HSE06 gives a pair made of a boron dopant on a silicon site and a sulfur dopant on an oxygen site in alpha-quartz SiO₂ (most stable geometry for each charge state) (remark: not checked against measurements) a hydrostatic strain-induced shift in formation energy for charge state q = -1 at ΔV/V = -1.5%, with E_F at the valence band maximum of 17 meV, a hydrostatic strain-induced shift in formation energy for charge state q = -1 at ΔV/V = +1.5%, with E_F at the valence band maximum of -17 meV, an E_form(ε_biax = -2%) − E_form(ε_biax = 0), (001) plane, q = -1, E_F = E_V of 67 meV, an E_form(ε_biax = +2%) − E_form(ε_biax = 0), (001) plane, q = -1, E_F = E_V of -72 meV, a strain-induced shift in formation energy for the lowest-energy defect orientation, uniaxial stress along [100], -1% strain, q = -1, E_F = E_VBM of -8 meV and a strain-induced shift in formation energy for the lowest-energy defect orientation, uniaxial stress along [100], +1% strain, q = -1, E_F = E_VBM of -47 meV. HSE06 predicts that a pair made of an aluminum dopant on a hafnium site and a nitrogen dopant on an oxygen site in ferroelectric orthorhombic HfO₂ (charge +1, spin 1/2, on the O site with 3 Hf at a mean 2.10 Å, about C1 symmetry, nucleus: N with 1 O at 1.41 Å, 1 Al at 1.93 Å and 1 Hf at 2.34 Å, part of the defect and with the most spin) (remark: the electron may be partly the host's own) has an isotropic ¹⁴N hfcc of 33.3 MHz, a ¹⁴N anisotropic hyperfine constant b (A∥ = a + 2b) of 42.2 MHz, a ¹⁴N NQCC of -6.73 MHz, a quadrupolar asymmetry parameter η_Q of 0.61, an integrated spin magnetization in the atom's Voronoi volume of 0.815 electrons and a l = 0 projected spin population in the atom's PAW sphere of 0.022 electrons. LAK on r2SCAN geometries predicts that tellurium-doped 4H-SiC (P6_3mc) with [Te_C] = 7.6×10²⁰ cm⁻³ (1.56% of that sublattice) (neutral periodic dopants at a hexagonal site (4 Si neighbours), undoped r2SCAN lattice, m site symmetry, no spin-orbit) (remark: not checked against measurements; another form is close in energy, and other methods may prefer it) has a dopant-induced CB edge shift (host-core reference) of -0.055 eV, a Bloch character retained by the conduction band edge of 75 % and a Te contribution to the conduction band minimum of 2.7 %. G0W0@ωB97X-D3(BJ)//ωB97X-D3(BJ) gives gaseous AlMe2(hmds) (name: (bis(trimethylsilyl)amido)dimethylaluminium) an ionization energy of occupied level 1, counted from the highest, degenerate levels grouped of 8.8 eV. HSE06 ΔSCF on r2SCAN geometries predicts that an O atom (neighbours Ga at 1.85 Å (which has 4 O), Ga at 1.85 Å (4 O), Ga at 1.97 Å (5 O); 2.5 Å from the defect) at an O vacancy (charge 0; the missing O was bonded to 3 Ga; nearest metals Ga at 1.5 Å, Ga at 2.0 Å, Ga at 2.1 Å, In at 3.5 Å and Ga at 3.7 Å) in a-InGaO (In:Ga = 1:5) (remark: not checked against measurements; a learned potential made the glass) has a ΔBE(O 1s) relative to the O mean in the defect-free film of 0.39 eV. HSE06 gives an O vacancy close to the o-HfO₂(100)/a-SiO₂ heterointerface (interface 1, depth 4.4 Å into a-SiO₂, 2 silicon neighbors) (remark: one site in one model) a total spin moment in charge state 0 of 0.00 Bohr magnetons and a shortest Si-Si distance across the vacancy in charge state 0 of 2.52 angstrom. HISS predicts that V_O close to the interface in GeO₂/Ge(001) model 2 (1.5 Å into the Ge from interface 1, total charge 0, reaction: Ge-Ge + H2O → Ge-OH + H-Ge) (remark: one path at one site in one model; not checked against measurements) has an energy of the initial state with respect to the neutral site plus free H₂O of -0.29 eV and an apparent activation energy relative to the separated neutral site and gas-phase H₂O of 2.02 eV. HSE06 on r2SCAN geometries predicts that C_Si at the C core of the basal 90° Shockley partial in SiC in P6₃mc (4H polytype, Burgers vector 1/3⟨1-100⟩, line along ⟨11-20⟩, glide plane (0001), core structure: glide set, with the double-period reconstruction, one defect per 12.3 Å of line) (remark: the same calculation in r2SCAN missed its lab check in Si) has a defect–dislocation binding energy for q = 0, positive for attraction of 1.03 eV. harmonic transition-state theory on RPBE//rev-vdW-DF2 predicts that HCOOH* dissociation to HCOO* and H* on the PhEt-covered Mo(321) surface (1.2 PhEt/nm²) (1.67 nm² cell, PhEt: ethylbenzene) has a log10 of the forward rate coefficient in s⁻¹ at 200 °C of 8.0, a log10 of the forward rate coefficient in s⁻¹ at 300 °C of 8.8, a log10 of the forward rate coefficient in s⁻¹ at 400 °C of 9.4 and a common logarithm of the rate constant of the back reaction in s⁻¹ per site, at 300 °C and unit coverages of -5.7. r2SCAN ΔSCF on r2SCAN+rVV10 geometries gives a surface Ga atom (bonded to 4 O, and to O of the adsorbate; 1.9 Å below the adsorbate-free surface's top heavy atom) beside the adsorbed product of the step OH* + EtOH → OEt* + H2O on hydroxylated β-Ga2O3(010), with 5.8 terminal OH and 5.8 bridging OH per nm² (coverage 0.73 per nm²) (remark: its lab check passed, but had no case like this; the product may have lower forms) a Ga 2p3/2 binding energy shift relative to the substrate peak of 0.08 eV, an initial-state contribution to the Ga 2p3/2 core-level shift relative to the substrate peak of -0.03 eV and a final-state (screening) contribution to the Ga 2p3/2 binding energy shift from the substrate line of 0.11 eV. RPBE//r2SCAN+rVV10 predicts that GaN(0001), with three F for every four top Ga atoms, after replacing 1.9 N per nm² by 3 F each (1.05 nm² surface cell) (remark: the polar slab has an unscreened field) has a shift of the vacuum level from the unmodified surface, relative to the potential deep in the slab of -0.21 eV. optB88-vdW//rev-vdW-DF2 gives the reaction cyclo[CCHCHCHCH]* → CHCHCHCHC* on Si-terminated HfSi(210) (axes b < c < a) (remark: the same calculation in rev-vdW-DF2 missed its lab check; a much lower path may exist) an activation energy from the adsorbed reactant of 1.85 eV. r2SCAN+rVV10 predicts that O₂/GaAs(100)-(2×2), As dimers with one H apiece (molecular adsorbate, areal density 0.78 nm⁻²) (remark: a bond of the surface opens) has an adsorbate net charge from Bader analysis of -1.34 e, a vacuum energy level shift on adsorption of -0.05 eV and a size of the Hirshfeld-partitioned spin moment on the adsorbed species of 0.00 Bohr magnetons. HSE06 gives a pair made of a beryllium dopant on a boron site and a vacancy on the nitrogen sublattice in c-BN (charge +1, spin 1/2, about C3v symmetry, nucleus: B with 4 N at 1.55 to 1.60 Å, 2.4 Å from the atom with the most spin, mean of 6 alike) (remark: in a test radical the isotropic part was over 25% off the all-electron value) an isotropic ¹¹B hyperfine coupling constant of 4.98 MHz and a b(¹¹B) (A∥ = a + 2b) of 0.87 MHz. HISS predicts that interstitial Cl in amorphous In-Zn-O with an In/Zn atomic ratio of 5/1 (at a site where it rests at charge -1 as a chloride ion, with Cl bonded to In at 2.65 Å, In at 2.74 Å, In at 2.82 Å, In at 2.93 Å, Fermi level at the conduction band minimum, against ½Cl2) (remark: a learned potential made the glass; not checked against measurements; one site in one model; includes a lasting rearrangement of the glass) has an E^f (q = -1) of -0.29 eV. a mean-field microkinetic model on r2SCAN+rVV10//rev-vdW-DF2 (worse than guessing on published processes) gives thermal ALD of Cu on Cu(111) with [Cu(iPr-amd)]2 as precursor and Si₂H₆ as co-reactant (doses: 10 Pa for 2 s then 100 Pa for 10 s, with 5 s purges, iPr-amd: N,N'-diisopropylacetamidinate) (remark: this model missed its lab check; the precursor already loosens a ligand as it lands; the model has no sink for the precursor's carbon, so any that stays limits growth; unlimited, CVD-like growth from an endless supply of gas, with solid Si favoured) a net per-cycle Cu growth at 100 °C of 5.2 atoms/nm² and a net per-cycle Cu growth at 200 °C of 5900 atoms/nm². r²SCAN gives a vanadium dopant on a gallium site in CuAu-type InGaAs₂ (atomically ordered alloy, global-minimum geometry for each charge state q) (remark: not checked against measurements) a lowest principal elastic dipole moment at charge 0 (positive sign: defect expands the lattice) of -0.3 eV, an intermediate eigenvalue of the elastic dipole tensor in charge state 0 (positive for lattice expansion) of 0.7 eV and a largest principal value of the elastic dipole tensor in charge state 0 (positive for lattice expansion) of 0.7 eV. LAK on r2SCAN geometries gives a Zn atom (bonded to 4 O at 1.85 to 2.09 Å) in a-GaZnO (Ga:Zn = 2:1) (pristine, quenched model 8) (remark: such values missed their lab check; a learned potential made the glass) a ⁶⁷Zn quadrupole coupling constant (C_Q) of -26.8 MHz. r²SCAN gives Zr at the Cu(001)/TiN(001) coincidence interface (Cu replaced by a solute atom 2.7 Å from the interface, coverage one solute per 0.83 nm², 13 and 9 surface cells matched, relative rotation 33.7°, TiN strained 1.5% and 1.5%) (remark: not checked against measurements; an idealized interface, with no sites tried inside the TiN) a solute segregation energy, referenced to a substitutional site in bulk Cu (negative values favour segregation) of -1.10 eV. RPBE//rev-vdW-DF2 gives I adatom on mixed-terminated (Ru/Si) CsCl-type RuSi(110) in the presence of 7.2 adsorbed Cl per nm² (surface cell area 0.97 nm²) (remark: the same calculation in rev-vdW-DF2 missed its lab check on clean surfaces; the layer rearranges into a higher form than its reference, and a lower one may exist) an adsorption energy (negative values indicate binding) of -1.29 eV and a change in adsorption energy relative to the clean surface (positive = weaker binding) of 0.83 eV. PBEsol on r2SCAN geometries predicts that Os solute in Au in Fm3̄m (remark: the same calculation in r2SCAN missed its lab check on differences between solutes; a moment differs between the k-meshes; this route is in doubt) has an activation energy for vacancy-mediated diffusion at equilibrium, referenced to the most stable site of 2.46 eV. PBE0-D3(BJ)//ωB97X-D3(BJ) gives the vapor-phase conversion of W(CO)₅ into WH(PH₂)(CO)₅ via PH₃ oxidative addition (remark: the same calculation in ωB97M-V missed its lab check on transition metals' reaction enthalpies; a species has a lower, rearranged form) a H(products) − H(reactants) at 298 K of -45.7 kJ mol⁻¹. PBEsol (partly with r2SCAN force constants) + T-matrix predicts that a vacancy on Zn's site in ZnInGaO4 in R3m (ordered model, charge -2) (remark: not checked against measurements; the defect's scattering is probably a little low; a charged defect's resonance can depend on the cell's size; the real, disordered material conducts heat much less well; a lower structure may have been missed; this charge state may not be the stable one) has a f_res,min from the phonon scattering phase shifts, sharp or broad resonance of 2.4 THz. HISS gives a cobalt dopant on an aluminum site in rhombohedral LaAlO₃ in R3̄c (total spin moment of 0 μB in the 0 charge state and 1 μB in the -1 charge state, with a metastable structure in the -1 charge state) (remark: a lower electronic state was found; such values missed their lab check) a vertical luminescence energy for conduction-band electron capture, initial defect charge 0 of 1.20 eV, a vertical optical transition energy for electron ionization at q = -1 of 4.12 eV, a vertical emission energy for radiative hole capture at charge state -1 of 2.04 eV and a Franck-Condon photoionization energy for hole release from charge 0 of 4.95 eV.